Hf$_2$Zr$_2$NbS$_{10}$ [P$\bar{3}$m1, #164], neutral S-on-Zr antisite, periodic cell with 45 atoms | HSE06+D3(BJ) | average DOS within approximately ±0.4 eV of the Fermi level 0.164 states/eV per atom
iron digermanide [I4/mcm, #140], Co incorporated on the Fe sublattice, 1 out of 8 | DFT-HSE06 | average DOS within approximately ±0.4 eV of the Fermi level 0.242 states/eV per atom | spin polarization around the Fermi energy 35.75 % | cell spin magnetic moment 17.58 μB | largest single-site spin moment (m$_{max}$) 2.891 μB